Simulation summary

Q: What does DFT-HSE06 give for Ti on Si's site next to interstitial O in 4H-SiC (P63mc) (4H polytype, charge +1, spin 1/2, on the quasi-cubic site of Si, about Cs symmetry, nucleus: C with 4 Si at 1.88 to 1.89 Å, 2.9 Å from the atom with the most spin, mean of 2 alike)?
A: The isotropic ¹³C hyperfine coupling a is 15.7 MHz, the axial ¹³C hyperfine coupling b (A∥ = a + 2b) is 4.67 MHz, the net spin on the atom (in its Voronoi cell) is 0.042 electrons, the net s spin on the atom (in its PAW sphere) is 0.003 electrons and the net p spin on the atom (in its PAW sphere) is 0.025 electrons.

Task: estimate the r²SCAN on HSE06 geometries result for the O(C)-v(C) complex in cubic diamond (C) (charge +1, spin 1/2, about Cs symmetry, nucleus: C with 4 C at 1.54 to 1.57 Å, 4.39 Å from the atom with the most spin, mean of 2 alike) (remark: may be spin-contaminated; in a test radical the isotropic part was over 25% off the all-electron value).
Answer: isotropic ¹³C hyperfine coupling a -21.7 MHz and axial ¹³C hyperfine coupling b (A∥ = a + 2b) -3.50 MHz